DFT results

Within r2SCAN+rVV10, the etch step (*O)3Si(CH3) + HF(g) + HF(g) → (*O)2SiF(CH3) + *OH + HF(g) (HF breaking the Si-O back bond, with a second HF as the proton's relay) on a-SiO2 with 4.1 Si-CH3 groups/nm² (at the Si that starts bonded to O at 1.61, O at 1.64, O at 1.66 and C at 1.84 Å, whose 1.66 Å bond breaks, 1.45 nm² cell) (remark: not checked against measurements; one patch of a glass that a learned potential made; one site of one small amorphous model) is found to have a total adsorption energy of the two co-adsorbed reactants (negative for exothermic adsorption) of -0.99 eV and a reaction energy E_rxn (separated reactants to separated products, best of the sites sampled) of -1.87 eV.